Simulation summary

PET-OMat-S (machine-learned potential) predicts that a neutral Zr vacancy in hexagonal Zr<sub>2</sub>PtPdGa<sub>2</sub> (P-6m2) (36-atom cell, μ<sub>i</sub> = μ<sub>i</sub>(pure element)) has a formation energy of 2.16 eV.

TM gives a neutral missing tungsten atom in TiWMo₂Si₈ (P4/mmm) (48 atoms per supercell, pure elements as reference) (remark: doubtful: it includes the strain energy of another functional's geometry) a formation energy of 4.36 eV.

r2SCAN+SOC predicts that a neutral Hf vacancy (site 2 of 2) in rhombohedral Hf<sub>5</sub>TiN<sub>6</sub> (R32) (48-atom cell, μ<sub>i</sub> = μ<sub>i</sub>(pure element)) (remark: doubtful: it includes the strain energy of another functional's geometry) has a formation energy of 4.04 eV.

DFT-r2SCAN gives neutral H at an interstitial site in trigonal La<sub>2</sub>Y<sub>3</sub>LuO<sub>9</sub> (P3m1) (45-atom cell, μ<sub>i</sub> = μ<sub>i</sub>(pure element)) a formation energy of 2.21 eV.

r2SCAN-L predicts that a neutral As-on-Mo antisite (site 3 of 3) in monoclinic WMo<sub>3</sub>P<sub>6</sub>As<sub>2</sub> (Cm) (36-atom cell, μ<sub>i</sub> = μ<sub>i</sub>(pure element)) (remark: doubtful: it includes the strain energy of another functional's geometry) has a formation energy of 3.99 eV.

MACE-MPA-0 (machine-learned potential) gives a neutral Co-on-Ga antisite in tetragonal V<sub>2</sub>CoGa (P4/mmm) (32-atom cell, μ<sub>i</sub> = μ<sub>i</sub>(pure element)) a formation energy of 0.48 eV.

DFT-PBEsol predicts that a neutral Cu vacancy (next to 12 Au) in monoclinic Au<sub>8</sub>Cu<sub>3</sub> (C2/m) (Cu-rich case, periodic cell with 33 atoms) has a formation energy of 0.61 eV.

DFT-PBEsol gives a neutral Cd vacancy (site 5 of 7) in rhombohedral Cd<sub>7</sub>STe<sub>6</sub> (R3m) (42-atom cell, μ<sub>i</sub> = μ<sub>i</sub>(pure element)) a formation energy of 2.66 eV.

DFT-PBEsol gives a neutral H interstitial in Li2PtF6 (P42/mnm) (36-atom cell, from the pure elements) a formation energy of 0.48 eV.

DFT-HSE06 gives a neutral Te-on-Pd antisite (6-fold site) in tetragonal MgPd<sub>7</sub>As<sub>2</sub>Te<sub>2</sub> (I4/mmm) (24-atom cell, μ<sub>i</sub> = μ<sub>i</sub>(pure element)) (remark: doubtful: it includes the strain energy of another functional's geometry) a formation energy of 2.07 eV.

DFT-r2SCAN gives a neutral Au vacancy in Sr4AuN2I (R-3m) (32-atom cell, from the pure elements) a formation energy of 0.87 eV.

MACE-MPA-0 (machine-learned potential) gives a neutral Se-on-Bi antisite in rhombohedral GeBi<sub>2</sub>Se<sub>4</sub> (R-3m) ((0001) biaxial strain ε = +0.8% (indexed on the ordered crystal's axes), 28 atoms per cell, elemental reference states) (remark: doubtful: it relaxed to a cell whose proportions differ from the given one's by over 8%) a formation energy of -0.90 eV.

DFT-r2SCAN predicts that a neutral N interstitial in Pd4GaAl3 (R3) (32-atom cell, from the pure elements) (remark: doubtful) has a formation energy of 1.99 eV.

r2SCAN+D3(BJ)+SOC predicts that a neutral Sc-on-La antisite in cubic LaScGa<sub>2</sub> (Fm-3m) (32-atom cell, μ<sub>i</sub> = μ<sub>i</sub>(pure element)) (remark: doubtful: it includes the strain energy of another functional's geometry) has a formation energy of 0.27 eV.

DFT-PBEsol predicts that a neutral Ag vacancy in orthorhombic FeAgCuO<sub>4</sub> (Imma) (28-atom cell, μ<sub>i</sub> = μ<sub>i</sub>(pure element)) has a formation energy of 0.73 eV.

TM gives a neutral Zn vacancy (site 1 of 4) in monoclinic HgZn<sub>2</sub>SSe<sub>2</sub> (Pm) (24-atom cell, μ<sub>i</sub> = μ<sub>i</sub>(pure element)) (remark: doubtful: it includes the strain energy of another functional's geometry) a formation energy of 2.82 eV.

TM gives a neutral K vacancy (site 2 of 2) in monoclinic K<sub>2</sub>YScTe<sub>4</sub> (P2/m) (32-atom cell, μ<sub>i</sub> = μ<sub>i</sub>(pure element)) (remark: doubtful: it includes the strain energy of another functional's geometry) a formation energy of 2.64 eV.

DFT-HSE06 gives a neutral Cu-on-Al antisite in rhombohedral Pt<sub>2</sub>Cu<sub>2</sub>Al (R-3m) (35-atom cell, μ<sub>i</sub> = μ<sub>i</sub>(pure element)) (remark: doubtful: it includes the strain energy of another functional's geometry) a formation energy of -0.18 eV.

MACE-MPA-0 (machine-learned potential) gives a neutral Zn vacancy (next to 2 Pd and 10 Zn) in cubic PdZn<sub>7</sub> (Fm-3m) (Pd-rich case, periodic cell with 32 atoms) a formation energy of 0.27 eV.

PET-MAD-S 1.6 (machine-learned potential) predicts that a neutral H interstitial in BaPdSn (P213) (24-atom cell, from the pure elements) has a formation energy of -0.06 eV.

r2SCAN+SOC gives a neutral Ta-on-W antisite in orthorhombic TaWS<sub>4</sub> (Pmmn) (24-atom cell, μ<sub>i</sub> = μ<sub>i</sub>(pure element)) (remark: doubtful: it includes the strain energy of another functional's geometry) a formation energy of -0.84 eV.

DFT-HSE06 predicts that a neutral Ge-on-Rh antisite (site 1 of 3) in tetragonal La<sub>2</sub>Rh<sub>4</sub>Ge<sub>3</sub>Si (P-4m2) (40-atom cell, μ<sub>i</sub> = μ<sub>i</sub>(pure element)) (remark: doubtful: it includes the strain energy of another functional's geometry) has a formation energy of 1.98 eV.

AM05 gives a neutral Al vacancy in Ti3Cu2Al (P4/mmm) (24-atom cell, from the pure elements) (remark: doubtful: it includes the strain energy of another functional's geometry) a formation energy of 3.51 eV.

PET-MAD-S 1.6 (machine-learned potential) gives the neutral Zn self-interstitial in trigonal La<sub>2</sub>Pd<sub>3</sub>Zn<sub>6</sub> (P31m) (33-atom cell, μ<sub>i</sub> = μ<sub>i</sub>(pure element)) a formation energy of 0.69 eV.

DFT-HSE06 predicts that a neutral As vacancy (site 1 of 2) in monoclinic Ga<sub>6</sub>NP<sub>3</sub>As<sub>2</sub> (Pm) (24-atom cell, μ<sub>i</sub> = μ<sub>i</sub>(pure element)) (remark: doubtful: it includes the strain energy of another functional's geometry) has a formation energy of 3.02 eV.

DFT (LDA) predicts that neutral Cu at an interstitial site in orthorhombic ordered MoS<sub>1.5</sub>Se<sub>0.5</sub> (Pmc2<sub>1</sub>) (24-atom cell, μ<sub>i</sub> = μ<sub>i</sub>(pure element)) (remark: doubtful: it includes the strain energy of another functional's geometry) has a formation energy of 0.93 eV.

DFT-PBEsol predicts that a neutral Rh vacancy in hexagonal LaRhGa (P6<sub>3</sub>/mmc) (24-atom cell, μ<sub>i</sub> = μ<sub>i</sub>(pure element)) has a formation energy of 1.80 eV.

PET-OMAD-S (machine-learned potential) gives a neutral Pt-on-Si antisite (3-fold site) in monoclinic YPtSi<sub>2</sub> (P2<sub>1</sub>/m) (32-atom cell, μ<sub>i</sub> = μ<sub>i</sub>(pure element)) a formation energy of -0.60 eV.

SCAN+rVV10 gives a neutral Ge-on-S antisite (next to 1 Cr, 1 Cu and 2 Ge) in monoclinic CuCrGeS<sub>4</sub> (C2/m) (28-atom cell, μ<sub>i</sub> = μ<sub>i</sub>(pure element)) (remark: doubtful: it includes the strain energy of another functional's geometry) a formation energy of 2.62 eV.

DFT-PBEsol predicts that a neutral La vacancy in rhombohedral La<sub>2</sub>Rh<sub>3</sub>Ge (R-3m) (24-atom cell, μ<sub>i</sub> = μ<sub>i</sub>(pure element)) has a formation energy of 1.90 eV.

DFT-HSE06 gives a neutral Sb-on-In antisite (site 3 of 3) in monoclinic In<sub>3</sub>Al<sub>5</sub>P<sub>6</sub>Sb<sub>2</sub> (Cm) (48-atom cell, μ<sub>i</sub> = μ<sub>i</sub>(pure element)) (remark: doubtful: it includes the strain energy of another functional's geometry) a formation energy of 2.50 eV.

DFT-r2SCAN gives a neutral Ga interstitial in Ga2Al2P3As (Pm) (32-atom cell, from the pure elements) (remark: doubtful) a formation energy of 3.69 eV.